Calculated properties

When CrO2Sn (P63/mmc) (at 300 kelvin) is calculated with r2SCAN+U, the cubic force at classical thermal amplitudes (% of harmonic) is 16, the 4ph percentage of the scattering rate of heat-carrying modes is 12 and the off-diagonal contribution to lattice thermal conductivity in percent is 1.

When CaIrO3-type F3NaZn (at 300 kelvin) is calculated with r²SCAN, the cubic force at classical thermal amplitudes (% of harmonic) is 25, the 4ph percentage of the scattering rate of heat-carrying modes is 20 and the off-diagonal contribution to lattice thermal conductivity in percent is 19.

When CsAgF3 (I4/mcm) (at 300 K) is calculated with r²SCAN, the cubic force at classical thermal amplitudes (% of harmonic) is 29, the 4ph percentage of the scattering rate of heat-carrying modes is 13 and the off-diagonal contribution to lattice thermal conductivity in percent is 12.

When GaO6Sm3 (Cmc21) (at 300 kelvin) is calculated with r²SCAN, the cubic force at classical thermal amplitudes (% of harmonic) is 16, the 4ph percentage of the scattering rate of heat-carrying modes is 5 and the off-diagonal contribution to lattice thermal conductivity in percent is 7.